Calculated properties

* BaLaTi<sub>2</sub>N<sub>4</sub> (P4mm, tetragonal): r²SCAN magnetic moment 0.00 μ_B/atom
* HfV2MoO10 (Pc): r²SCAN+rVV10 magnetic moment 0.00 μ_B/atom
* double perovskite Cs<sub>2</sub>NaScF<sub>6</sub>: r²SCAN magnetic moment 0.00 μ_B/atom
* WCo<sub>2</sub>Ru (Cmcm, orthorhombic): r²SCAN magnetic moment 0.00 μ_B/atom
* Be<sub>4</sub>N<sub>2</sub>S (Fd-3m, cubic): r²SCAN+rVV10 magnetic moment 0.00 μ_B/atom
* Mg5TeSe3S (P1): r²SCAN magnetic moment 0.00 μ_B/atom
* Ba<sub>4</sub>Sr<sub>4</sub>Ca<sub>4</sub>H<sub>5</sub>F<sub>19</sub> (P3m1, trigonal): HSE06 magnetic moment 0.00 μ_B/atom
* Zr<sub>16</sub>AsO<sub>31</sub> (P1, triclinic): r²SCAN (remark: the magnetic order is undecided) magnetic moment 0.02 μ_B/atom
* Cs<sub>3</sub>GdF<sub>6</sub> (Ia-3, cubic): r²SCAN+rVV10 (remark: the magnetic order is undecided) magnetic moment 0.70 μ_B/atom
* RbCa<sub>7</sub>W<sub>7</sub>ReO<sub>32</sub> (P2, monoclinic): r²SCANh magnetic moment 0.00 μ_B/atom
* CuCrO<sub>4</sub> (Imma, orthorhombic): r²SCAN+U magnetic moment 0.00 μ_B/atom
* wadeite-type Tl<sub>2</sub>TiSi<sub>3</sub>O<sub>9</sub>: r²SCAN+rVV10 magnetic moment 0.00 μ_B/atom
* TiTaMo (I4mm, tetragonal): r²SCAN magnetic moment 0.00 μ_B/atom
* CsNaCuTaTe<sub>2</sub>Se<sub>2</sub> (Ama2, orthorhombic): r²SCAN+rVV10 magnetic moment 0.00 μ_B/atom
* La<sub>2</sub>IrGe<sub>3</sub> (Fmmm, orthorhombic): r²SCAN+rVV10 magnetic moment 0.00 μ_B/atom
* Tm<sub>8</sub>Te (P-62m, hexagonal): r²SCAN (remark: 4f moments left out) magnetic moment 0.00 μ_B/atom